yttrium nickel silicide (YNi₂Si₂) (I4/mmm), under uniaxial strain of +0.8% in the [100] direction; PET-OMat-S (machine-learned potential); ΔE vs. the undeformed cell 0.536 meV/atom; uniaxial tensile stress (negative in compression) 1.454 GPa
InGa₃Te₂Se₂ (P3m1), biaxially strained by -0.8% in the (0001) plane; PBE+D4; ΔE vs. the undeformed cell 1.025 meV/atom; avg. in-plane stress (+ = tension) -0.727 GPa
corundum-type gallium oxide, biaxially strained by -0.8% in the (0001) plane; GFN1-xTB (tight binding); ΔE vs. the undeformed cell 1.269 meV/atom; avg. in-plane stress (+ = tension) -2.460 GPa
Ag₅HgSbO₆ (P3̄1c), (112̄0)-plane biaxial strain: -3.6%, cell clamped out of plane; GGA-PBE; ΔE vs. the undeformed cell 32.12 meV/atom; avg. in-plane stress (+ = tension) -9.949 GPa